Computed values

formula, case, method, remark, result
the aqueous cleavage of the Si-O bond of Si(CH3)2-O in the ring Si(CH3)2O(SiH2O)3 (a cluster model of a low-k organosilicate) by acid hydrolysis with H3O⁺, "3 further explicit waters, etchant at 1 mol/L, associative path", PBE0-D3(BJ)/SMD//B3LYP-D4, "this method missed its lab check; probably too high, as the hydronium must stay beside the bond", "Gibbs energy barrier at 25 °C (largest rise from the reactants or any minimum reached first) 103.7 kJ/mol; log10 of the Eyring rate per bond in s⁻¹ (25 °C, 1 mol/L of etchant) -5.4"
"aqueous F⁻/NH₄⁺ cleavage of the Ge–Ge bond in GeH₂(OH)–GeH₃, a cluster model for germanium", "3 extra explicit H2O, preassociated etchant at 1 mol/L, alternative to the lowest path found, direct route, no adduct", ωB97M-V/C-PCM//B3LYP-D4, this method missed its lab check; ωB97M-V's barriers for Ge and SiGe are far above those from measured etch rates, Gibbs energy barrier at 25 °C (largest rise from the reactants or any minimum reached first) 121.4 kJ/mol